V4ZnAlN2 (P-6m2) was studied in DFT-PBEsol, where its formation energy equals -0.84 eV per atom.
AlCu$_2$Ni$_2$ (I4/mmm) was studied in PET-OMat-S (machine-learned potential), where its bulk modulus B equals 158 GPa.
HfSe$_{10}$Sn$_4$ (P-3m1) was studied in rVV10, where its V/N equals 26.9 Å³/atom.
As$_4$HgPb$_2$Zn (I-4) was studied in PET-OMat-S (machine-learned potential), where its lowest zone-centre optic mode frequency (negative when imaginary) equals 33.38 cm⁻¹.
Within BLYP, Br$_6$PbSnTl$_2$ (R3) is found to have a calculated smallest valence-to-conduction band gap at the same k-point of 2.171 eV.
Within MACE-MPA-0 (machine-learned potential), LuSi$_2$SrZn$_2$ (P-3m1) is found to have a VRH shear modulus G of 44.19 GPa, a modulus of elasticity (Hill average) of 108.1 GPa, an elastic constant C$_{11}$ of 155.6 GPa, an elastic constant C$_{12}$ of 36.07 GPa, an elastic constant C$_{13}$ of 40.66 GPa and an elastic constant C$_{33}$ of 73.41 GPa.
TiAg2Au (I4/mmm) was studied in MACE-MPA-0 (machine-learned potential), where its formation energy equals -0.05 eV per atom.
Within MACE-MPA-0+D3(BJ) (machine-learned potential), pseudocubic P$_4$Si$_3$ (P-43m) is found to have an aggregate compressional wave velocity V$_P$ of 7.371 km s⁻¹, a transverse acoustic velocity v$_T$ in polycrystalline form of 3.930 km s⁻¹ and an elastic Debye temperature θ$_D$ of 497.1 K.
RbS$_4$TlY$_2$ (P-6m2) was studied in DFT-PBEsol, where its static k value equals 14.9.
SnTi$_2$ (Cmmm) was studied in DFT-PBEsol, where its lowest zone-centre optic mode frequency (negative when imaginary) equals 103.4 cm⁻¹.
Within DFT (LDA), MgSSeZn (R3m) is found to have a calculated smallest valence-to-conduction band gap at the same k-point of 1.724 eV.
Within DFT-PBEsol, C$_2$N$_3$Nb$_4$V (P-6m2) (remark: without LO-TO splitting) is found to have a highest-frequency Γ mode without LO–TO splitting of 681 cm⁻¹.